First-principles data

gallium nitride (GaN), gallium antisite on the nitrogen site, charge +3, spin 1/2, about Cs symmetry, nucleus: Ga with 3 N at 1.88 to 1.93 Å and 1 Ga at 2.38 Å, 2.38 Å from the atom with the most spin by PBEsol on HSE06 geometries (remark: this charge is never the stable one; the isotropic part lacks core polarization) → isotropic hf interaction constant a of ⁶⁹Ga 124 MHz, anisotropic part (A∥ − a_iso)/2 of the ⁶⁹Ga hyperfine interaction 40.1 MHz
β-Ga2O3 (C2/m), Fe on Ga's site, charge +1, spin 2, on the Ga site with 6 O at a mean 2.00 Å, about C1 symmetry, nucleus: Ga with 4 O at 1.82 to 1.90 Å, 3.32 Å from the atom with the most spin by PBEsol on HSE06 geometries (remark: the ground state is unsure; the isotropic part lacks core polarization) → isotropic hf interaction constant a of ⁶⁹Ga 7.92 MHz, anisotropic part (A∥ − a_iso)/2 of the ⁶⁹Ga hyperfine interaction 1.20 MHz
indium gallium zinc oxide (InGaZnO4) (P2/m), vacancy-hafnium pair (Va_Zn–Hf_In), Ga and Zn ordered in rows, charge 0, spin 1/2, on the In site with 6 O at a mean 2.19 Å, about C1 symmetry, nucleus: Ga with 5 O at 1.87 to 2.18 Å, 1.89 Å from the atom with the most spin by PBEsol on HSE06 geometries (remark: this charge is never the stable one; the isotropic part lacks core polarization) → isotropic hf interaction constant a of ⁶⁹Ga -83.7 MHz, anisotropic part (A∥ − a_iso)/2 of the ⁶⁹Ga hyperfine interaction -1.09 MHz